Calculated properties

Calculations on ZrFeAl in Imma with r²SCAN yield a transport spin polarization (negative if minority spins dominate) of 8 %, a minimum plasma energy ħω_p over all directions of 2.77 eV, an intraband plasma frequency maximised over crystal directions of 4.06 eV, a ρλ of 15.5 10⁻¹⁶ Ω m², a resistivity–mean free path product along the most favorable axis of 12.5 10⁻¹⁶ Ω m² and a ρλ along the worst axis of 24.6 10⁻¹⁶ Ω m². Calculations on Mg2HgF6 in P42/mnm with r²SCAN yield a density ρ of 5.30 g/cm3, a decomposition energy ΔE_d (compound minus competing phases) of 46 meV atom⁻¹ and a cohesive energy per atom of 4.07 eV atom⁻¹.